DFT results

r²SCAN ΔSCF gives the La–P complex (La_Zr–P_Si) in zirconium silicate (ZrSiO4) [I41/amd, no. 141] (charge 0, atom: P with 4 O at 1.53 to 1.55 Å, part of the defect) (remark: such values missed their lab check, which had only other elements) a ΔE_B(P 2p) relative to P_Si (q = +1) of -0.44 eV, a P 2p initial-state CLS vs. P_Si (q = +1) of -0.46 eV and a P 2p XPS shift due to final-state effects (referenced to phosphorus substituting for silicon in the +1 charge state) of 0.02 eV. PBEsol ΔSCF on r²SCAN geometries gives a Sc substitutional on In in indium phosphide (InP) (charge 0, atom: P with 1 Sc at 2.55 Å and 3 In at 2.56 Å, 2.5 Å from the defect) (remark: such values missed their lab check, which had only other elements; one k-point can split like atoms by about 0.3 eV) a ΔE_B(P 2p) relative to the perfect crystal of -0.25 eV. r²SCAN ΔSCF gives the As–P complex (As_Si–P_Si) in 4H-silicon carbide (4H polytype, charge 0, on the Si site with 4 C at 1.88 to 1.89 Å and the Si site with 4 C at 1.89 to 1.90 Å, atom: P with 4 C at 1.67 to 1.94 Å, part of the defect) (remark: such values missed their lab check, which had only other elements) a ΔE_B(P 2p) relative to P_Si (q = +1) of -1.33 eV, a P 2p initial-state CLS vs. P_Si (q = +1) of -1.16 eV and a P 2p XPS shift due to final-state effects (referenced to phosphorus substituting for silicon in the +1 charge state) of -0.17 eV. PBEsol ΔSCF on r²SCAN geometries gives the Be–P complex (Be_Ga–P_N) in gallium nitride (GaN) (charge +1, atom: P with 1 N at 1.89 Å, 1 Be at 2.14 Å and 3 Ga at 2.24 to 2.49 Å, part of the defect) (remark: such values missed their lab check, which had only other elements) a ΔE_B(P 2p) relative to P_Ga (q = +2) of -4.12 eV. HSE06 ΔSCF on r²SCAN geometries gives the P–Y complex (P_Si–Y_Hf) in zircon-type hafnium silicate (charge -2, atom: P with 3 O at 1.57 to 1.59 Å and 1 Si at 2.30 Å, part of the defect) (remark: such values missed their lab check, which had only other elements) a ΔE_B(P 2p) relative to P_Si (q = +1) of -3.16 eV. r²SCAN ΔSCF predicts that the Mg–vacancy complex (Mg_Ga–V_P) in gallium phosphide (GaP) (charge +2, atom: P with 3 Ga at 2.32 to 2.36 Å and 1 Mg at 2.41 Å, 2.4 Å from the defect) (remark: such values missed their lab check, which had only other elements; one k-point can split like atoms by about 0.3 eV) has a ΔE_B(P 2p) relative to the perfect crystal of 0.01 eV, a P 2p BE shift due to initial-state effects, relative to the perfect lattice of -0.08 eV and a final-state contribution to the P 2p core-level shift relative to the perfect crystal of 0.09 eV. HSE06 ΔSCF on r²SCAN geometries gives the Hf–P complex (Hf_Si–P_Si) in beta-silicon nitride (charge +1, atom: P with 4 N at 1.60 to 1.66 Å, part of the defect) (remark: such values missed their lab check, which had only other elements) a ΔE_B(P 2p) relative to P_Si (q = +1) of -0.24 eV.